Simulation summary

Calculations on a (001) surface slab of Ir$_2$NiGe$_4$ (~11 Å thick, indexed on the ordered crystal's axes) with DFT (LDA) yield a density of electronic states g(E) within roughly 0.2 eV on either side of the Fermi level of 0.518 states/eV per atom.
With HISS, we obtain for Bi on the Te site (site 2 of 7) in Ti$_2$Mo$_2$SeTe$_7$ in No. 156 (1/21 substitution) a density of electronic states g(E) within roughly 0.4 eV on either side of the Fermi level of 0.179 states/eV per atom.